{"formula": "Mn4Pt2CuAg", "sg": "C222", "xc": "DFT (PBEsol)", "maximum first-shell Ag–neighbour separation r_max [Å]": 2.724}
{"formula": "Ru2CoAgAl6", "sg": "Amm2", "case": "at 10 GPa", "xc": "DFT (r2SCAN)", "maximum first-shell Ag–neighbour separation r_max [Å]": 3.054, "ΔV/V0 [%]": -5.259}
{"formula": "PdPt2AgO6", "sg": "Cmmm", "case": "+0.8% isotropic strain within the (001) plane", "xc": "DFT (r2SCAN)", "maximum first-shell Ag–neighbour separation r_max [Å]": 2.561, "strain along the (001) plane normal [%]": -0.771}
{"formula": "W2CoAg", "sg": "Pmm2", "case": "at 8 GPa", "xc": "DFT (r2SCAN)", "maximum first-shell Ag–neighbour separation r_max [Å]": 2.836, "ΔV/V0 [%]": -3.015}
{"formula": "LiAgAl2Sn2Se8", "sg": "Imm2", "case": "[001] axis strained uniaxially by +1%", "xc": "DFT (r2SCAN)", "maximum first-shell Ag–neighbour separation r_max [Å]": 2.615, "average transverse strain [%]": -0.380}
{"formula": "AgCu3", "sg": "C2/m", "case": "+2.4% isotropic strain within the (001) plane", "xc": "DFT (r2SCAN)", "maximum first-shell Ag–neighbour separation r_max [Å]": 2.737, "strain along the (001) plane normal [%]": -3.635}
{"formula": "Ag4Cd2SnGeS8", "sg": "Pm", "case": "at 3 GPa", "xc": "DFT (r2SCAN)", "maximum first-shell Ag–neighbour separation r_max [Å]": 2.545, "ΔV/V0 [%]": -4.668}
{"formula": "CuAg5Sn2", "sg": "Pm", "case": "[001] axis strained uniaxially by -1.5%", "xc": "DFT (r2SCAN)", "maximum first-shell Ag–neighbour separation r_max [Å]": 3.061}
{"formula": "Ag2CO3", "sg": "P21/m", "case": "+1% uniaxial strain along [001]", "xc": "hybrid DFT (HSE06)", "maximum first-shell Ag–neighbour separation r_max [Å]": 2.464}
{"formula": "Ag3Cu5", "sg": "P2/m", "case": "+3% biaxial strain in the (001) plane", "xc": "DFT (r2SCAN)", "maximum first-shell Ag–neighbour separation r_max [Å]": 2.886, "strain along the (001) plane normal [%]": -4.684}
{"formula": "Sr3CaAg8", "sg": "C2", "case": "at 1 GPa", "xc": "DFT (r2SCAN)", "maximum first-shell Ag–neighbour separation r_max [Å]": 3.505, "ΔV/V0 [%]": -1.968}
{"formula": "CsAgS3", "sg": "C2/c", "case": "+2% biaxial strain in the (001) plane", "xc": "hybrid DFT (HSE06)", "maximum first-shell Ag–neighbour separation r_max [Å]": 2.369, "strain along the (001) plane normal [%]": -1.478}
{"formula": "Ag2BiAsSe4", "sg": "Imma", "xc": "DFT (r2SCAN)", "maximum first-shell Ag–neighbour separation r_max [Å]": 2.934}
{"formula": "Ag4Al3GaTe8", "sg": "Cm", "case": "[001] axis strained uniaxially by -1.5%", "xc": "DFT (r2SCAN)", "maximum first-shell Ag–neighbour separation r_max [Å]": 2.833, "average transverse strain [%]": 0.495}
{"formula": "Ru4Cu3Ag2", "sg": "Imm2", "case": "at 4 GPa", "xc": "DFT (r2SCAN)", "maximum first-shell Ag–neighbour separation r_max [Å]": 2.818, "ΔV/V0 [%]": -1.874}
{"formula": "La6AgAuO12", "sg": "C2/m", "case": "-3% biaxial strain in the (001) plane", "xc": "hybrid DFT (HSE06)", "maximum first-shell Ag–neighbour separation r_max [Å]": 1.972, "strain along the (001) plane normal [%]": 3.641}